Computed values

compound, space group, case, functional, result
Co9Ag7, P3m1, "Ni substituting for Co (site 8 of 9), 11.1% Ni", LDA, density of states within about 0.4 eV of the Fermi level 0.917 states/eV per atom; spin polarisation near the Fermi level -53.36 %; net spin moment of the cell 13.16 μB; largest spin moment on one atom 1.651 μB
titanium selenide Ti₃Se, I4̄, -, LDA, density of states within about 0.4 eV of the Fermi level 0.921 states/eV per atom
intermetallic MnAl₅, P6₃22, -, HSEsol, density of states within about 0.4 eV of the Fermi level 0.232 states/eV per atom
Zr6TiC7, R-3m, -, r2SCAN+SOC, density of states within about 0.4 eV of the Fermi level 0.143 states/eV per atom